Simulation summary

When Sc4HfCo5 in P4/mmm is calculated with r2SCAN, the reflectance (450 nm) is 50 %, the reflectance (550 nm) is 46 %, the reflectance (633 nm) is 43 % and the reflectance (650 nm) is 43 %.
When TaNi9Sn2 in P4/mmm is calculated with r2SCAN, the width of hyperbolic range is 0.00 eV and the mean interband ε2 from 800 to 2500 nm is 57.
When Ca2Ag3Al5 in Ibam is calculated with r2SCAN, the nearest neighbours (Ag–Al) is 2.56 Å and the nearest neighbours (Ca–Ag) is 3.25 Å.
When Ce2ONTe in I-4m2 is calculated with r2SCAN, the energy of formation is -2.49 eV per atom.
We ran r2SCAN on Sr2Pd2Ga in Fdd2 and found that its colour CIELAB (L*) is 79, its colour CIELAB (a*) is -2, its colour CIELAB (b*) is 13 and its colour CIELAB (C*) is 13.
We ran r2SCAN on GeSe in R3m and found that its bulk over shear modulus is 1.48, its longitudinal sound speed is 3.36 km/s, its transverse sound speed is 2.01 km/s, its mean sound speed is 2.22 km/s, its Debye temperature is 230 K and its minimum lattice thermal conductivity is 0.50 W/(m K).
When CsBa2YBr8 in P2/m is calculated with r2SCAN+rVV10, the electrons per atom (filled shells, Cs 5p) is 6.0, the band centre from the valence band top (filled shells, Cs 5p) is -6.46 eV, the electrons per atom (filled shells, Ba 5p) is 6.0, the band centre from the valence band top (filled shells, Ba 5p) is -11.56 eV, the electrons per atom (filled shells, Y 4d) is 1.6 and the electrons per atom (filled shells, Br 4p) is 5.6.
We ran r2SCAN on LaYGa6 in P4/mmm and found that its states at the Fermi level per eV per atom of its element (La 5d) is 0.53, its states at the Fermi level per eV per atom of its element (La 4f) is 0.15, its states at the Fermi level per eV per atom of its element (Y 4d) is 0.60, its states at the Fermi level per eV per atom of its element (Ga 4s) is 0.096 and its states at the Fermi level per eV per atom of its element (Ga 4p) is 0.32.